Simulation summary

monoclinic Cr2Ni5Rh2 (C2/m) | r2SCAN | average Cr Bader charge: 0.88 e | average Ni Bader charge: -0.13 e | average Rh Bader charge: -0.57 e
monoclinic Ba6Rh2As (C2/m) | r2SCAN+rVV10 | average Ba Bader charge: 0.99 e | average Rh Bader charge: -2.01 e | average As Bader charge: -1.92 e
orthorhombic La3Ag2Zn3 (Cmcm) | r2SCAN | average La Bader charge: 1.29 e | average Ag Bader charge: -0.96 e | average Zn Bader charge: -0.66 e
LaY2ScTe4 (P2/m) | r2SCAN+rVV10 | average La Bader charge: 1.44 e | average Y Bader charge: 1.64 e | average Sc Bader charge: 1.50 e | average Te Bader charge: -1.56 e
orthorhombic MnNi6Rh5 (Immm) | r2SCAN | average Mn Bader charge: 0.77 e | average Ni Bader charge: 0.10 e | average Rh Bader charge: -0.27 e
VFe9Al2 (P4/mmm) | r2SCAN | average V Bader charge: 0.85 e | average Fe Bader charge: -0.43 e | average Al Bader charge: 1.50 e
monoclinic CuSeO4 (cupric selenate) (C2/c) | r2SCAN+U | average Cu Bader charge: 1.30 e | average Se Bader charge: 2.97 e | average O Bader charge: -1.07 e
tetragonal NiPd2Ag (P4/mmm) | r2SCAN | average Ni Bader charge: 0.35 e | average Pd Bader charge: -0.22 e | average Ag Bader charge: 0.09 e
tetragonal MgAgAu14 (P4/mmm) | r2SCAN | average Mg Bader charge: 1.65 e | average Ag Bader charge: 0.30 e | average Au Bader charge: -0.14 e
orthorhombic Ba3Pd4P4 (Pmmm) | r2SCAN | average Ba Bader charge: 1.30 e | average Pd Bader charge: -0.32 e | average P Bader charge: -0.66 e
monoclinic Ba2Ca3Bi4 (P21/c) | r2SCAN+rVV10 | average Ba Bader charge: 1.23 e | average Ca Bader charge: 1.37 e | average Bi Bader charge: -1.64 e
monoclinic NaLaI4 (P2/m) | r2SCAN+rVV10 | average Na Bader charge: 0.86 e | average La Bader charge: 1.88 e | average I Bader charge: -0.69 e